Task: estimate the hybrid DFT (HSE06) result for Li4MgTeO6 (#5).
Answer: calculated band gap 5.39 eV